| Crystal | Symmetry | Method | Remark | Excess enthalpy over a mechanical mixture of I4/m Sr2ZrSnO6 and I4/m Ba2ZrSnO6 [meV per atom] |
|---|---|---|---|---|
| BaO6SnSrZr | I-4, tetragonal | hybrid DFT (HSE06) | doubtful: it includes the strain energy of another functional's geometry | 9.267 |